Simulation summary

| formula | case | theory | remark | shortest adsorbate–surface H–C distance (H of the adsorbate, C of the surface) [Å] | net Bader charge of the adsorbed molecule [e] |
|---|---|---|---|---|---|
| clean W(110) surface | H2 adsorbed on a full inhibitor layer of trimethoxy(phenyl)silane (bound by SiPh(OMe)3 → SiC9H13O3* + ½ H2; 1.3 per nm²), simulation cell cross-section 1.48 nm² | r2SCAN+rVV10 | some of the layer's molecules broke further as it was packed | 2.93 | -0.02 |